According to HSE06 on r2SCAN geometries, an In atom (bonded to 4 O; to 5 O without the defect; 2.44 Å from the defect) at an O vacancy holding one H (charge +1; as H on metal; the missing O was bonded to 1 In, 2 Ga and 1 Zn; nearest metals Ga at 2.0 Å, Ga at 2.0 Å, Zn at 2.1 Å, In at 2.4 Å and Zn at 3.7 Å) in low-density amorphous InGaZnO4 (5.24 g/cm³) (remark: such values missed their lab check, which had only other elements; a learned potential made the glass; the structure isn't a minimum in HSE06) has a quadrupole coupling C_Q of ¹¹⁵In of -283 MHz.